Computed values

Within r2SCAN+rVV10 shifted to the HSE06 gap, C14H20CoN8O8 (space group P-1) is found to have a RI at 589 nm (40° from the c axis) of 1.56, an index of refraction at 589 nm along a principal axis tilted 27° from a of 1.76 and a principal refractive index at 589 nm (45° from b) of 2.03.